r²SCAN+rVV10 run on one Sc atom on free-standing graphene with a six-atom hole (one ring) whose 6 rim atoms are replaced by O, where it lands (remark: this method missed its lab check) finished: normal distance to the central plane of the 2D layer = 0.00 Å
r²SCAN+rVV10 run on Pca2_1 Hf0.5Zr0.5O2 (101) slab in vacuum (8 cation layers), polar axis c, Hf and Zr in alternate planes, with 1 × (O replaced by NH) on each face per 37 Å² cell (remark: not checked against measurements) finished: cation interlayer distance d_1,2, counted from the positive polar face = 1.370 Å, cation interlayer distance d_2,3, counted from the positive polar face = 2.030 Å, cation interlayer distance d_3,4, counted from the positive polar face = 1.747 Å, cation interlayer distance d_4,5, counted from the positive polar face = 1.848 Å, cation interlayer distance d_5,6, counted from the positive polar face = 1.849 Å, cation interlayer distance d_6,7, counted from the positive polar face = 1.910 Å
r²SCAN+rVV10 run on a-SiOCN containing 11 at.% H (Si40O40N18C10H14 cell), reaction Si-C + H2 → Si-H + H-C of one molecule with one Si-C bond, at one 1.98 Å bond picked for a low transition state, with the attacked Si bonded to 2 O, 1 N and 1 C, and the leaving C to 2 H and 2 Si at angles of 97°, 109° and 140° to the bond, at the transition state (remark: the glass is a bond-switching model; other bonds change too) finished: Bader charge on Si at the site of attack = 3.11 e, Bader charge on the leaving C atom = -1.09 e, Bader charge on the attacking H atom of the molecule = -0.36 e, atoms-in-molecules (AIM) net charge of the transferred hydrogen = 0.03 e
rev-vdW-DF2 run on dissociation of adsorbed Cp into adsorbed cyclo[CCHCHCHCH] and an adsorbed H atom on Ru(0001) (remark: not checked against measurements) finished: reaction energy at infinite separation of the adsorbed species = 0.32 eV